Calculated properties

SiHMe3 adsorbed on Ir(111), with a quarter layer of O in fcc hollows (2×2), non-dissociative adsorption, θ = 0.98 nm⁻²; rev-vdW-DF2 (remark: at best metastable, as a reacted form is lower in r2SCAN+rVV10); shortest H(adsorbate)-Ir(surface) bond length 1.71 angstrom